Computed values

At the HSE level, Ti on Al's site next to interstitial H in wurtzite AlN (P63mc) (charge -1, spin 1/2, about Cs symmetry, nucleus: Al with 4 N at 1.85 to 1.91 Å, 3.22 Å from the atom with the most spin) (remark: the isotropic part lacks core polarization) shows a ²⁷Al Fermi contact coupling A_iso of 11.1 MHz and a ²⁷Al anisotropic hyperfine constant b (A∥ = a + 2b) of 1.03 MHz.